| Crystal | Space group | Functional | B0 [GPa] | expt. |
|---|---|---|---|---|
| AsCuGa2Te2 | Cm | r2SCAN+rVV10 | 61 | - |
| SSb2Se2 | R-3m | r2SCAN+rVV10 | 36 | - |
| B2MoTi | Amm2 | r2SCAN+rVV10 | 280 | - |
| CuPtSi2Tm | I-4m2 | r²SCAN | 150 | - |
| CsS2Sm | R-3m | r2SCAN+rVV10 | 46 | - |
| Lu2MgTe4 | Fd-3m | r2SCAN+rVV10 | 47 | - |
| BiIn2P | I-42d | r2SCAN+rVV10 | 51 | - |
| In9La11Rh4 | Cmmm | r2SCAN+rVV10 | 57 | - |
| Bi3Tb4Te | I4/mmm | r2SCAN+rVV10 | 64 | - |
| Ba2Sb3Sn | Pnma | r2SCAN+rVV10 | 32 | - |
| FeGaMgO4 | P4_122 | r²SCAN | 190 | - |
| IrMg2NiO6 | P2_1/c | r²SCAN | 157 | - |
| AsCu7 | P-6m2 | r2SCAN+rVV10 | 153 | - |
| hexagonal InNi3 | - | GGA-PBEsol | 175 | - |
| MoO6Sr2Zn | P2_1/c | r²SCAN | 149 | - |
| InNbS2 | P-6m2 | r2SCAN+rVV10 | 62 | - |
| Al4CuInS8 | F-43m | r²SCAN | 92 | - |
| CuMg11Sr | C2/m | r²SCAN | 39 | - |
| ZnInGaO4 | P21/m | r2SCAN+rVV10 | 175 | - |
| CaFe2O4-type NaO4Ru2 | - | r²SCAN | 174 | - |
| Ag8S8Sn3Te4W | Cm | r2SCAN+rVV10 | 37 | - |
| Cu2S3Si | Cmc2_1 | r2SCAN+rVV10 | 92 | - |
| B1 PbTe | - | r²SCAN | 42 | bulk modulus 39.76 GPa (NaCl-type, 298 K, adiabatic) |
| HgRh2Th2 | P4/mbm | r²SCAN | 121 | - |
| Ca16IrO32Si7 | Cm | r²SCAN | 96 | - |
| AlCNb3 | Cmcm | r²SCAN | 198 | - |
| Cd3GaSbTe3 | R3m | r2SCAN+rVV10 | 44 | - |
| L10 AlTi | - | r²SCAN | 114 | AlTi (γ, P4/mmm): bulk modulus 110 GPa (298 K) |
| Nb2O14Ti5 | P4_2/mnm | r²SCAN | 221 | - |
| PtSnSb | P2/m | r²SCAN | 102 | - |
| CrO4W | Cmmm | r²SCAN | 245 | - |
| Ga2Al4O9 | P-3c1 | r2SCAN+rVV10 | 253 | - |